Simulation summary

LAK predicts that Mo1 N2 Ti1 in P4/mmm has a mean density of states in a window of roughly ±0.2 eV centred on EF of 0.550 states/eV per atom and an average vF of 5.444 10⁵ m/s. TPSS predicts that Pd1 Si4 Ta1 Ti2 in Pmmm (under 5 GPa) has a mean density of states in a window of roughly ±0.2 eV centred on EF of 0.667 states/eV per atom. DFT (LDA) predicts that As2 Ga2 Mg1 in R3̄m has a mean density of states in a window of roughly ±0.2 eV centred on EF of 0.086 states/eV per atom. DFT (LDA) gives N1 Zr1 in Fm3̄m (with the lattice vectors of TiN) a mean density of states in a window of roughly ±0.2 eV centred on EF of 0.255 states/eV per atom and an average vF of 12.33 10⁵ m/s. DFT-PBEsol gives rock-salt ZrC in Fm-3m a mean density of states in a window of roughly ±0.2 eV centred on EF of 0.152 states/eV per atom and an average vF of 5.602 10⁵ m/s. DFT (LDA) predicts that Ag3 Ga2 Zn3 in Amm2 (remark: doubtful) has a mean density of states in a window of roughly ±0.2 eV centred on EF of 0.264 states/eV per atom. DFT-PBEsol predicts that Nb1 O4 V1 in I4̄m2 (+1% (100) biaxial strain, out-of-plane dimension fixed) has a mean density of states in a window of roughly ±0.2 eV centred on EF of 0.583 states/eV per atom, a spin polarization ratio near the Fermi energy of 89.90 %, a largest on-site spin moment of 1.670 μB, an elastic strain energy of 2.341 meV/atom and an average in-plane stress (tensile positive) of 3.632 GPa. DFT-PBE predicts that N3 Nb1 Ta1 V1 in P3m1 (remark: doubtful) has a mean density of states in a window of roughly ±0.2 eV centred on EF of 0.111 states/eV per atom. revPBE predicts that MnFePdNi in P3m1 has a mean density of states in a window of roughly ±0.2 eV centred on EF of 1.248 states/eV per atom and an average vF of 2.715 10⁵ m/s. SCAN predicts that HfMoN2 in P-3m1 (+2.25% uniaxial strain along [1-100], other dimensions held) has a mean density of states in a window of roughly ±0.2 eV centred on EF of 0.337 states/eV per atom. DFT-PBEsol gives MgCdCu2O4 in Pm a mean density of states in a window of roughly ±0.2 eV centred on EF of 0.675 states/eV per atom, a spin polarization ratio near the Fermi energy of -16.06 % and a largest on-site spin moment of 0.517 μB. RPBE gives Co3Cu3Sn2 in Amm2 a mean density of states in a window of roughly ±0.2 eV centred on EF of 0.965 states/eV per atom, a spin polarization ratio near the Fermi energy of -46.73 % and a largest on-site spin moment of 1.099 μB.